Computed values

Task: estimate the r2SCAN result for lithium orthoniobate (Li$_{3}$NbO$_{4}$) in C2/m, monoclinic (element: Li).
Answer: theoretical specific capacity for lithium insertion 74 mAh/g

Task: estimate the r2SCAN result for γ′-vanadium pentoxide (element: Li).
Answer: theoretical specific capacity for lithium insertion 72 mAh/g

Q: What does r2SCAN give for niobium(III) oxide (Nb$_{2}$O$_{3}$) in C2/c, monoclinic (element: Li)?
A: The theoretical specific capacity for lithium insertion is 111 mAh/g.